DFT results

wurtzite CdSe, Mo at an interstitial site
functional: HSE06
nearest-neighbour Mo–Se distance, charge state +3: 2.72 angstrom
nearest-neighbour Mo–Se distance, charge state +2: 2.74 angstrom
nearest-neighbour Mo–Se distance, charge state +1: 2.84 angstrom

gamma-InSe in R3m, interstitial Mo
functional: HSE06
remark: this charge state isn't settled
nearest-neighbour Mo–Se distance, charge state +3: 2.68 angstrom
nearest-neighbour Mo–Se distance, charge state +2: 2.69 angstrom
nearest-neighbour Mo–Se distance, charge state +1: 2.74 angstrom
nearest-neighbour Mo–In distance, charge state -1: 2.70 angstrom

monoclinic As2Se3, Mo at an interstitial site
functional: r2SCAN+rVV10
remark: this charge state isn't settled
nearest-neighbour Mo–Se distance, charge state 0: 2.32 angstrom